Calculated properties

[LDA] Al3Zr5N (space group P63/mcm), C(N), 1 out of 4 (remark: doubtful: it includes the strain energy of another functional's geometry): substitution energy E_sub = 2.88 eV
[r2SCAN+rVV10] InCu2SeS2 (space group Cc), Te(Se), 1 out of 6 (remark: doubtful: it includes the strain energy of another functional's geometry): substitution energy E_sub = 0.47 eV
[SevenNet-0 (machine-learned potential)] Cd2Hg3Se3Te2 (space group Cm), Br substituting for Se (site 3 of 3), 1 in 9: substitution energy E_sub = -0.69 eV
[HSE06+D3(BJ)] Pt2Hf2S3Se5 (space group P3m1), Zr(Hf) (site 2 of 2), 1 out of 8: substitution energy E_sub = 0.00 eV
[r2SCAN] Ga6InP2As5 (space group Imm2), Al(Ga) (site 5 of 6), 1 out of 12: substitution energy E_sub = -0.38 eV
[r2SCAN-L] Al2In5Sb7 (space group Imm2), Si(Sb) (site 3 of 4), 1 out of 14 (remark: doubtful: it includes the strain energy of another functional's geometry): substitution energy E_sub = 1.17 eV
[r2SCAN+rVV10] Ag3NO3Se (space group R3c), Be(N), 1 out of 4: substitution energy E_sub = 0.64 eV
[LDA] zinc blende aluminum nitride, Zn(Al), 1 out of 27 (remark: doubtful: it includes the strain energy of another functional's geometry): substitution energy E_sub = 4.64 eV
[PBEsol] AlAu (space group P-31m), Sn(Al), 1 out of 18: substitution energy E_sub = 0.96 eV
[PET-MAD-S 1.6 (machine-learned potential)] Sr3Ag11 (space group C2/m), Y substituting for Sr (16-fold site), 1 in 6: substitution energy E_sub = 0.07 eV
[PBEsol] CdPbNa2Cl6 (space group R3), Mg(Na) (site 1 of 2), 1 out of 8 (remark: doubtful): substitution energy E_sub = 1.07 eV
[PBEsol] InCuAg4 (space group P4/mmm), Au(Ag) (13-fold site), 1 out of 16: substitution energy E_sub = -0.30 eV